Simulation summary

Within optB88-vdW, Hf3STe4Se (space group P1) (remark: doubtful: it includes the strain energy of another functional's geometry) is found to have an energy of mixing from Hf3SSe5 and Hf3STe5 in the R3 structure of 4.336 meV/atom.